First-principles data

TaS₂, freestanding sheet, two monolayers in the same orientation, sulfur above sulfur by rev-vdW-DF2 -> density of states within about 0.2 eV of the Fermi level 0.516 states/eV per atom, binding energy of the two layers 0.265 J/m²
NbS₂, freestanding sheet, bilayer, one layer rotated by 180°, S directly above S by vdW-DF-cx -> density of states within about 0.2 eV of the Fermi level 0.840 states/eV per atom